Calculated properties

## BaY$_2$Hg$_4$ in Immm, #71
SevenNet-l3i5 (machine-learned potential) results
Voigt–Reuss–Hill shear modulus: 12.97 GPa
Young's modulus E in the Hill approximation: 35.21 GPa
Voigt-Reuss-Hill Poisson ratio ν$_{VRH}$: 0.357
v$_L$ (polycrystal): 2.566 km s⁻¹
S-wave velocity of the polycrystalline material: 1.208 km s⁻¹
Debye characteristic temperature from elastic data: 130.5 K

## Ca$_2$SnN$_2$ in C2/m, #12
PET-OMat-S (machine-learned potential) results
Voigt–Reuss–Hill shear modulus: 43.29 GPa
Young's modulus E in the Hill approximation: 107.1 GPa
Voigt-Reuss-Hill Poisson ratio ν$_{VRH}$: 0.237
v$_L$ (polycrystal): 5.366 km s⁻¹
S-wave velocity of the polycrystalline material: 3.148 km s⁻¹
Debye characteristic temperature from elastic data: 402.1 K

## Mo$_4$V$_5$CrCo$_2$ in C2/m, #12
PET-OMat-S (machine-learned potential) results
Voigt–Reuss–Hill shear modulus: 56.04 GPa
Young's modulus E in the Hill approximation: 154.1 GPa
Voigt-Reuss-Hill Poisson ratio ν$_{VRH}$: 0.375
v$_L$ (polycrystal): 5.833 km s⁻¹
S-wave velocity of the polycrystalline material: 2.609 km s⁻¹
Debye characteristic temperature from elastic data: 367.2 K

## Ir$_7$In in Fm$\bar{3}$m, #225
r²SCAN results
Voigt–Reuss–Hill shear modulus: 179.0 GPa
Young's modulus E in the Hill approximation: 454.1 GPa
elastic constant C$_{11}$: 507.5 GPa
elastic constant C$_{12}$: 236.2 GPa
elastic constant C$_{44}$: 215.6 GPa
Voigt-Reuss-Hill Poisson ratio ν$_{VRH}$: 0.268

## Zr$_2$PdSi$_2$ in Immm, #71
SevenNet-0 (machine-learned potential) results
Voigt–Reuss–Hill shear modulus: 57.02 GPa
Young's modulus E in the Hill approximation: 152.6 GPa
total energy with respect to the C2/m structure: -14.76 meV atom⁻¹
Voigt-Reuss-Hill Poisson ratio ν$_{VRH}$: 0.338
v$_L$ (polycrystal): 5.903 km s⁻¹
S-wave velocity of the polycrystalline material: 2.923 km s⁻¹

## Cu$_2$HgGeSeS$_2$Te in Cm, #8, on the lattice of Cu2HgSiSeS2Te
PET-OMAD-S (machine-learned potential) results
Voigt–Reuss–Hill shear modulus: 20.63 GPa
Young's modulus E in the Hill approximation: 56.37 GPa
Voigt-Reuss-Hill Poisson ratio ν$_{VRH}$: 0.366
v$_L$ (polycrystal): 3.893 km s⁻¹
S-wave velocity of the polycrystalline material: 1.788 km s⁻¹
Debye characteristic temperature from elastic data: 215.4 K

## MgNi$_2$O$_3$ in Immm, #71
MACE-MPA-0 (machine-learned potential) results
Voigt–Reuss–Hill shear modulus: 92.83 GPa
Young's modulus E in the Hill approximation: 231.8 GPa
largest normal-mode wavenumber at the simulation cell's Brillouin-zone center: 444.2 cm^-1
Voigt-Reuss-Hill Poisson ratio ν$_{VRH}$: 0.248
v$_L$ (polycrystal): 7.130 km s⁻¹
S-wave velocity of the polycrystalline material: 4.125 km s⁻¹

## YScAu$_2$Ge$_2$ in P3m1, #156
PET-MAD-S 1.6 (machine-learned potential) results
Voigt–Reuss–Hill shear modulus: 44.04 GPa
Young's modulus E in the Hill approximation: 115.0 GPa
elastic constant C$_{11}$: 169.8 GPa
elastic constant C$_{12}$: 99.81 GPa
elastic constant C$_{13}$: 61.01 GPa
elastic constant C$_{33}$: 128.3 GPa

## MgLaNi2P2 in P-3m1
SevenNet-l3i5 (machine-learned potential) results
Voigt–Reuss–Hill shear modulus: 48.28 GPa
Young's modulus E in the Hill approximation: 128.8 GPa
elastic constant C$_{11}$: 218.3 GPa
elastic constant C$_{12}$: 101.2 GPa
elastic constant C$_{13}$: 98.87 GPa
elastic constant C$_{33}$: 148.2 GPa

## Li$_4$NpO$_5$ in I4/m, #87
r²SCAN results
Voigt–Reuss–Hill shear modulus: 59.28 GPa
Young's modulus E in the Hill approximation: 146.0 GPa
elastic constant C$_{11}$: 152.2 GPa
elastic constant C$_{12}$: 46.96 GPa
elastic constant C$_{13}$: 56.95 GPa
elastic constant C$_{33}$: 198.6 GPa

## CdHg4Te5 in I-4
vdW-DF2 results
Voigt–Reuss–Hill shear modulus: 9.31 GPa
Young's modulus E in the Hill approximation: 25.02 GPa
elastic constant C$_{11}$: 36.55 GPa
elastic constant C$_{12}$: 20.03 GPa
elastic constant C$_{13}$: 23.09 GPa
elastic constant C$_{33}$: 33.35 GPa
experiment: Hg0.8Cd0.2Te (alloy, F-43m): Young's modulus 48.1 GPa (single crystal, (111) face, Bridgman-grown)

## La$_4$YZr$_3$Bi$_2$Sb$_2$ in C2, #5
PET-OMat-S (machine-learned potential) results
Voigt–Reuss–Hill shear modulus: 28.75 GPa
Young's modulus E in the Hill approximation: 74.85 GPa
Voigt-Reuss-Hill Poisson ratio ν$_{VRH}$: 0.302
v$_L$ (polycrystal): 3.701 km s⁻¹
S-wave velocity of the polycrystalline material: 1.972 km s⁻¹
Debye characteristic temperature from elastic data: 212.1 K

## Cd$_3$SnS$_3$Se in P4/mmm, #123
PET-MAD-S 1.6 (machine-learned potential) results
Voigt–Reuss–Hill shear modulus: 30.70 GPa
Young's modulus E in the Hill approximation: 79.75 GPa
elastic constant C$_{11}$: 120.0 GPa
elastic constant C$_{12}$: 41.14 GPa
elastic constant C$_{13}$: 39.88 GPa
elastic constant C$_{33}$: 113.7 GPa

## Zn4SbP3Cl4 in Cm
PET-OMAD-S+D3(BJ) (machine-learned potential) results
Voigt–Reuss–Hill shear modulus: 18.58 GPa
Young's modulus E in the Hill approximation: 46.11 GPa
Voigt-Reuss-Hill Poisson ratio ν$_{VRH}$: 0.241

## HfSn$_4$Se$_{10}$ in P$\bar{3}$m1, #164
SevenNet-l3i5+D3(BJ) (machine-learned potential) results
Voigt–Reuss–Hill shear modulus: 16.57 GPa
Young's modulus E in the Hill approximation: 42.43 GPa
elastic constant C$_{11}$: 87.80 GPa
elastic constant C$_{12}$: 33.74 GPa
elastic constant C$_{13}$: 16.09 GPa
elastic constant C$_{33}$: 30.23 GPa

## Zn$_4$AlGaO$_7$ in P6$_3$/mmc, #194
GGA-PBEsol results
Voigt–Reuss–Hill shear modulus: 48.50 GPa
Young's modulus E in the Hill approximation: 132.8 GPa
elastic constant C$_{11}$: 233.9 GPa
elastic constant C$_{12}$: 159.6 GPa
elastic constant C$_{13}$: 110.0 GPa

## NaInAsH in P6$_3$mc, #186
DFT-LDA results
Voigt–Reuss–Hill shear modulus: 20.66 GPa
Young's modulus E in the Hill approximation: 51.00 GPa
elastic constant C$_{11}$: 84.48 GPa
elastic constant C$_{12}$: 28.86 GPa
elastic constant C$_{13}$: 18.70 GPa

## CsRb$_2$Ag$_3$As$_2$ in R$\bar{3}$m, #166
PET-MAD-S 1.6 (machine-learned potential) results
Voigt–Reuss–Hill shear modulus: 10.10 GPa
Young's modulus E in the Hill approximation: 26.43 GPa
elastic constant C$_{11}$: 35.52 GPa
elastic constant C$_{12}$: 13.84 GPa
elastic constant C$_{13}$: 16.95 GPa
elastic constant C$_{33}$: 41.47 GPa

## HgGaAlSe$_3$Te in P1, #1
PET-MAD-S 1.6 (machine-learned potential) results
Voigt–Reuss–Hill shear modulus: 19.75 GPa
Young's modulus E in the Hill approximation: 49.87 GPa
Voigt-Reuss-Hill Poisson ratio ν$_{VRH}$: 0.263
v$_L$ (polycrystal): 3.303 km s⁻¹
S-wave velocity of the polycrystalline material: 1.874 km s⁻¹
Debye characteristic temperature from elastic data: 204.5 K

## PdCo$_2$NiGe$_4$ in Pm, #6
MACE-MPA-0 (machine-learned potential) results
Voigt–Reuss–Hill shear modulus: 58.60 GPa
Young's modulus E in the Hill approximation: 153.3 GPa
Voigt-Reuss-Hill Poisson ratio ν$_{VRH}$: 0.308
v$_L$ (polycrystal): 4.995 km s⁻¹
S-wave velocity of the polycrystalline material: 2.632 km s⁻¹
Debye characteristic temperature from elastic data: 362.9 K

## LiAl$_2$B$_6$ in P6/mmm, #191
PET-OMAD-S (machine-learned potential) results
Voigt–Reuss–Hill shear modulus: 122.8 GPa
Young's modulus E in the Hill approximation: 298.7 GPa
elastic constant C$_{11}$: 554.1 GPa
elastic constant C$_{12}$: 84.45 GPa
elastic constant C$_{13}$: -0.21 GPa
elastic constant C$_{33}$: 362.0 GPa

## LuFeSi in P$\bar{6}$2m, #189
r²SCAN results
remark: doubtful
Voigt–Reuss–Hill shear modulus: 70.70 GPa
Young's modulus E in the Hill approximation: 172.9 GPa
Voigt-Reuss-Hill Poisson ratio ν$_{VRH}$: 0.223
v$_L$ (polycrystal): 4.861 km s⁻¹
S-wave velocity of the polycrystalline material: 2.902 km s⁻¹
Debye characteristic temperature from elastic data: 371.4 K

## Zn$_5$SeTe$_4$ in I$\bar{4}$, #82
MACE-MPA-0 (machine-learned potential) results
Voigt–Reuss–Hill shear modulus: 21.27 GPa
Young's modulus E in the Hill approximation: 55.43 GPa
elastic constant C$_{11}$: 70.15 GPa
elastic constant C$_{12}$: 32.08 GPa
elastic constant C$_{13}$: 38.35 GPa
elastic constant C$_{33}$: 63.91 GPa

## Mg$_3$RuPd$_2$InPb$_2$ in Amm2, #38, on the lattice of Mg3RuPd2InGe2
PET-MAD-S 1.6 (machine-learned potential) results
Voigt–Reuss–Hill shear modulus: 48.00 GPa
Young's modulus E in the Hill approximation: 131.1 GPa
Voigt-Reuss-Hill Poisson ratio ν$_{VRH}$: 0.366
v$_L$ (polycrystal): 4.740 km s⁻¹
S-wave velocity of the polycrystalline material: 2.181 km s⁻¹
Debye characteristic temperature from elastic data: 285.9 K

## Y$_3$ScGeBiS$_2$ in Pm, #6
PET-OMat-S (machine-learned potential) results
Voigt–Reuss–Hill shear modulus: 37.37 GPa
Young's modulus E in the Hill approximation: 94.50 GPa
Voigt-Reuss-Hill Poisson ratio ν$_{VRH}$: 0.264
v$_L$ (polycrystal): 4.537 km s⁻¹
S-wave velocity of the polycrystalline material: 2.568 km s⁻¹
Debye characteristic temperature from elastic data: 294.4 K

## Cr$_2$Co$_3$Cu in P4/mmm, #123
SevenNet-0 (machine-learned potential) results
Voigt–Reuss–Hill shear modulus: 49.23 GPa
Young's modulus E in the Hill approximation: 134.1 GPa
elastic constant C$_{11}$: 262.6 GPa
elastic constant C$_{12}$: 59.46 GPa
elastic constant C$_{13}$: 149.9 GPa
elastic constant C$_{33}$: 230.5 GPa

## LaBr$_3$ in R$\bar{3}$, #148
MACE-MPA-0+D3(BJ) (machine-learned potential) results
Voigt–Reuss–Hill shear modulus: 2.09 GPa
Young's modulus E in the Hill approximation: 5.77 GPa
elastic constant C$_{11}$: 13.80 GPa
elastic constant C$_{12}$: 12.00 GPa
elastic constant C$_{13}$: 3.23 GPa
elastic constant C$_{33}$: 12.40 GPa

## Zr5Ni4Al in P4/m
MACE-MPA-0 (machine-learned potential) results
Voigt–Reuss–Hill shear modulus: 26.79 GPa
Young's modulus E in the Hill approximation: 74.73 GPa
elastic constant C$_{11}$: 135.8 GPa
elastic constant C$_{12}$: 114.0 GPa
elastic constant C$_{13}$: 103.3 GPa
elastic constant C$_{33}$: 153.1 GPa

## Na$_2$BrI in Imma, #74
GGA-PBEsol results
Voigt–Reuss–Hill shear modulus: 10.49 GPa
Young's modulus E in the Hill approximation: 26.65 GPa
Voigt-Reuss-Hill Poisson ratio ν$_{VRH}$: 0.270
v$_L$ (polycrystal): 3.053 km s⁻¹
S-wave velocity of the polycrystalline material: 1.714 km s⁻¹

## Al$_3$Se$_2$S in P3m1, #156, on the lattice of Ga3Se2S
rev-vdW-DF2 results
Voigt–Reuss–Hill shear modulus: 21.49 GPa
Young's modulus E in the Hill approximation: 53.62 GPa
elastic constant C$_{11}$: 95.28 GPa
elastic constant C$_{12}$: 25.37 GPa
elastic constant C$_{13}$: 14.09 GPa

## Mo3RuCN in Imm2
MACE-MPA-0 (machine-learned potential) results
Voigt–Reuss–Hill shear modulus: 81.04 GPa
Young's modulus E in the Hill approximation: 217.7 GPa
Voigt-Reuss-Hill Poisson ratio ν$_{VRH}$: 0.343
v$_L$ (polycrystal): 5.963 km s⁻¹
S-wave velocity of the polycrystalline material: 2.916 km s⁻¹
Debye characteristic temperature from elastic data: 425.3 K

## In7P2As2Sb3 in R3m
MACE-MPA-0 (machine-learned potential) results
Voigt–Reuss–Hill shear modulus: 18.41 GPa
Young's modulus E in the Hill approximation: 48.90 GPa
elastic constant C$_{11}$: 78.98 GPa
elastic constant C$_{12}$: 35.24 GPa
elastic constant C$_{13}$: 29.97 GPa
elastic constant C$_{33}$: 79.01 GPa